{"formula": "gas-phase abstraction Ir(acac)(cod) + OH → Ir(cyclo[CH2CH2CHCHCH2CHCHCH])(acac) + H2O", "case": "acac: acetylacetonate, cod: 1,5-cyclooctadiene", "xc": "ωB97X-D3(BJ)", "bond length r(C–H) (reactant 1, reacting bond) [Å]": 1.10, "MBO of the reacting C–H bond in reactant 1": 0.94, "Ir Hirshfeld charge (first reactant) [e]": 0.20, "C Hirshfeld charge (reaction site, first reactant) [e]": -0.07}
{"formula": "clean tungsten (110) surface", "case": "reaction HfCl4 → HfCl3* + Cl* at a full inhibitor layer of butanethiol (bound by BuSH → C4H9* + S* + ½ H2; 2.7 per nm²), less one molecule per cell,, 1.48 nm² cell", "xc": "r2SCAN+rVV10", "remark": "an unconfirmed saddle", "net Bader charge of the reacting W atom at the TS [e]": 0.09, "net Bader charge of the reacting Hf atom at the TS [e]": 2.07, "net Bader charge of the reacting Cl atom at the TS [e]": -0.66}
{"formula": "transition state of the gas-phase reaction Ti(N(CH3)2)4 + Si(NH2)4 → Ti(NHSi(NH2)3)(N(CH3)2)3 + HN(CH3)2", "case": "singlet path; second reactant: a molecular model of an amino group; surface modeled: silicon nitride", "xc": "ωB97X-D3(BJ)", "remark": "another of the model's groups binds in the highest saddle, which may lie too low", "magnitude of ν_imag [1/cm]": 1229, "additional inter-reactant Ti–N bond distance [Å]": 2.31, "Ti-N MBO (additional reactant–reactant bond)": 0.45, "sum of Hirshfeld atomic charges Σq over the fragment from reactant 1 [e]": -0.13}
{"formula": "clean AlAs(110)", "case": "reaction PH3(g) → PH2* + H* (dissociative adsorption; PH2 goes to the Al atom and H to the As atom) at two bonded surface atoms (bare Al and bare As), 1.36 nm² cell", "xc": "RPBE//r2SCAN+rVV10", "remark": "not checked against measurements", "precursor-state adsorption energy before reaction (negative = bound) [eV]": -0.44, "reaction energy ΔE, separated reactants → product [eV]": -0.13}
{"formula": "TiN/o-Hf0.5Zr0.5O2/TiN stack in short circuit ((001)-oriented Pca2_1 film, Ti-terminated (111) electrodes)", "case": "8 cation planes thick, ordered alloy, rock-salt TiN strained to fit the film, abrupt single-domain model, polarization counted from cubic fluorite, with 1/6 O removed for each outermost cation at its top interface, polarized away from the top interface, planes counted from the interface that the polarization points away from", "xc": "r2SCAN+rVV10", "remark": "not checked against measurements; the film became distorted at an interface", "out-of-plane polar cation–anion displacement δ_z in cation plane 2 [Å]": 0.26, "out-of-plane polar cation–anion displacement δ_z in cation plane 3 [Å]": 0.27, "out-of-plane polar cation–anion displacement δ_z in cation plane 4 [Å]": 0.27, "out-of-plane polar cation–anion displacement δ_z in cation plane 5 [Å]": 0.26, "out-of-plane polar cation–anion displacement δ_z in cation plane 6 [Å]": 0.26, "out-of-plane polar cation–anion displacement δ_z in cation plane 7 [Å]": 0.18}
{"formula": "alpha-Al2O3", "sg": "R-3c, no. 167", "case": "molybdenum substituting for aluminum", "xc": "r2SCAN with HSE06 band edges", "remark": "less sure for a partly filled d or f shell; the host's gap may be too narrow", "ε(+1/+2) − E_v [eV]": 2.50, "E_c − ε(+1/+2) [eV]": 5.61, "ε(0/+1) − E_v [eV]": 3.61, "E_c − ε(0/+1) [eV]": 4.50, "ε(-1/0) − E_v [eV]": 6.88, "E_c − ε(-1/0) [eV]": 1.22}
{"formula": "amorphous SiO2 surface carrying 4.1 × 10¹⁴ OH/cm²", "case": "band of the O-H stretch of OH bonded to Si (2 modes per cell) at the reacting site before the step O-H* + Hf(NEtMe)4 → O-Hf(NEtMe)3* + HNEtMe, 1.5 nm² cell", "xc": "rev-vdW-DF2", "remark": "not checked against measurements; one small patch, and a learned potential made the glass", "out-of-plane IR intensity per cell [km/mol]": 60}
{"formula": "clean platinum (111) surface", "case": "full inhibitor layer of butanal (bound by butanal → C4H7O* + ½ H2), 1.67 nm² cell, 5.4 molecules per nm²", "xc": "r2SCAN+rVV10", "remark": "this method missed its lab check on layers' densities and losses", "layer-averaged reaction energy per molecule [eV]": -1.27, "ΔE_r of re-attaching the weakest-held molecule [eV]": -0.96}
{"formula": "the reaction SiH2Cl* → SiH2* + Cl* on Ru/Si-terminated CsCl-type RuSi(110)", "xc": "rev-vdW-DF2", "TS Si···Cl distance (bond cleavage) [Å]": 3.56, "imaginary frequency of the transition state (magnitude, rigid slab) [1/cm]": 52, "Q_ads^TS (Bader, net) [e]": -0.11, "zero-point energy contribution to the forward activation barrier [eV]": -0.05}
{"formula": "Rh(acac)3* → Rh(acac)2* + acac* on Rh(211)", "case": "acac: acetylacetonate", "xc": "harmonic transition-state theory on rev-vdW-DF2", "remark": "this method missed its lab check on barriers; DFT didn't follow the whole path", "log10 of the forward rate coefficient in s⁻¹ at 200 °C": 2.1, "log10 of the forward rate coefficient in s⁻¹ at 300 °C": 3.8, "log10 of the forward rate coefficient in s⁻¹ at 400 °C": 5.0, "lg(k_rev/s⁻¹) at 300 °C, site-normalised, unit coverages": -18.6, "common logarithm of the reaction probability per molecule striking the surface from the gas at 300 °C": 0.0}
{"formula": "AlHCl2(a) → AlCl2(a) + H(a) on NiAl(110)-Al/Ni", "xc": "RPBE//rev-vdW-DF2", "remark": "this method puts whole depositions too far uphill", "reaction energy at infinite separation of the adsorbed species [eV]": -0.13}
{"formula": "Li and Ti co-doped wurtzite AlN (2.08% and 4.17% of cation sites, respectively)", "case": "stress-free, one quasi-random Al45Ti2LiN48 cell, single domain", "xc": "DFT (r2SCAN)", "remark": "not checked against measurements", "33 component of the piezoelectric stress tensor e [C/m²]": 1.57, "31 component of the piezoelectric stress tensor e [C/m²]": -0.57, "15 component of the piezoelectric stress tensor e [C/m²]": -0.28, "effective thin-film piezoelectric coefficient e31,f [C/m²]": -1.06}
{"formula": "gas-phase dissociative ionization e⁻ + GeCl2(NMe2) → GeCl2 + NMe2⁺ + 2 e⁻", "xc": "PBE0-D3(BJ)//ωB97X-D3(BJ)", "remark": "not checked against measurements; a ground state's spin is unsure; the ion is taken intact, though it has a lower isomer", "E_th (thermochemical, 0 K) [eV]": 9.94}
{"formula": "gaseous ZrI3", "case": "name: zirconium triiodide", "xc": "r2SCAN-D4//ωB97X-D3(BJ)", "remark": "not checked against measurements; a ground state's spin is unsure", "adiabatic electron affinity (EA_a) [eV]": 1.79}
{"formula": "Au", "sg": "Fm-3m, no. 225", "case": "unsupported nanowire of diameter 1.31 nm with its axis along [111], made, 55 atoms per repeat", "xc": "RPBE on rescaled r2SCAN geometries", "electronic density of states at the Fermi energy, N(E_F) [states/(eV atom)]": 0.518}
{"formula": "YGe3 (yttrium germanide)", "sg": "Cmcm, no. 63", "case": "r2SCAN structure, axes c < a < b", "xc": "HSE06 + Boltzmann transport with a constant relaxation time", "remark": "the same calculation in r2SCAN missed its lab check on Hall coefficients for a constant mean free path; so anisotropic that a polycrystal's value can lie far from the mean", "normal Hall coefficient at 295 K (low field along a, negative for n-type conduction) [×10⁻¹⁰ m³/C]": -1.93, "ordinary R_H (B ∥ b, B → 0, 295 K) [×10⁻¹⁰ m³/C]": 0.309, "normal Hall coefficient at 295 K in a weak magnetic field parallel to c (negative for n-type conduction) [×10⁻¹⁰ m³/C]": 1.96, "direction-averaged ordinary low-field Hall coefficient R_H at 295 K (negative for electrons) [×10⁻¹⁰ m³/C]": 0.113}